Computed values

gas-phase reaction [Zn(acac)2]2 → 2 Zn(acac)2, acac: acetylacetonato
functional: PBE0-D3(BJ)
remark: not checked against measurements; the dimer is a loose pair
heat of dissociation at 298 K: 50.5 kJ/mol
ΔS$_{rxn}$ at 298 K and 1 bar: 202 J/(mol K)

gas-phase reaction [MoBr4]2 → 2 MoBr4
functional: r²SCAN-D4//PBE0-D3(BJ)
remark: not checked against measurements; a ground state's spin is unsure
heat of dissociation at 298 K: 29.8 kJ/mol

gas-phase reaction [Cu(NEt2)]2 → 2 Cu(NEt2)
functional: r²SCAN-D4//PBE0-D3(BJ)
remark: not checked against measurements
heat of dissociation at 298 K: 245.8 kJ/mol

gas-phase reaction [AlMe2(NEt2)]2 → 2 AlMe2(NEt2)
functional: ωB97M-V//PBE0-D3(BJ)
remark: not checked against measurements
heat of dissociation at 298 K: 236.1 kJ/mol
Δ$_r$G (298 K, 1 bar): 159 kJ/mol
Δ$_r$G (500 K, 1 bar): 113 kJ/mol
Δ$_r$G (700 K, 1 bar): 70 kJ/mol

gas-phase reaction [SiMe2]2 → 2 SiMe2
functional: r²SCAN-D4//PBE0-D3(BJ)
remark: not checked against measurements
heat of dissociation at 298 K: 257.0 kJ/mol

the gas-phase reaction [Ge(OMe)2]2 → 2 Ge(OMe)2
functional: ωB97M-V//PBE0-D3(BJ)
remark: not checked against measurements
heat of dissociation at 298 K: 108.9 kJ/mol
Δ$_r$G (298 K, 1 bar): 51 kJ/mol
Δ$_r$G (500 K, 1 bar): 10 kJ/mol
Δ$_r$G (700 K, 1 bar): -30 kJ/mol

the gas-phase reaction [Zn(NH2)2]2 → 2 Zn(NH2)2
functional: ωB97M-V//PBE0-D3(BJ)
remark: not checked against measurements
heat of dissociation at 298 K: 137.5 kJ/mol
Δ$_r$G (298 K, 1 bar): 84 kJ/mol
Δ$_r$G (500 K, 1 bar): 46 kJ/mol
Δ$_r$G (700 K, 1 bar): 9 kJ/mol

the gas-phase reaction [Y(SH)3]2 → 2 Y(SH)3
functional: ωB97M-V//PBE0-D3(BJ)
remark: not checked against measurements
heat of dissociation at 298 K: 271.2 kJ/mol
Δ$_r$G (298 K, 1 bar): 209 kJ/mol
Δ$_r$G (500 K, 1 bar): 167 kJ/mol
Δ$_r$G (700 K, 1 bar): 125 kJ/mol

gas-phase reaction [B(SiMe3)3]2 → 2 B(SiMe3)3
functional: PBE0-D3(BJ)
remark: not checked against measurements; a species has a lower, rearranged form; the dimer is a loose pair
heat of dissociation at 298 K: 65.1 kJ/mol
ΔS$_{rxn}$ at 298 K and 1 bar: 235 J/(mol K)

the gas-phase reaction [InMe2(SH)]2 → 2 InMe2(SH)
functional: CCSD(T)//PBE0-D3(BJ)
remark: not checked against measurements
heat of dissociation at 298 K: 140.3 kJ/mol

gas-phase reaction [Cd(OtBu)2]2 → 2 Cd(OtBu)2
functional: r²SCAN-D4//PBE0-D3(BJ)
remark: not checked against measurements
heat of dissociation at 298 K: 159.0 kJ/mol

gas-phase reaction [BMe2Et]2 → 2 BMe2Et
functional: CCSD(T)//PBE0-D3(BJ)
remark: not checked against measurements; the dimer is a loose pair
heat of dissociation at 298 K: 11.4 kJ/mol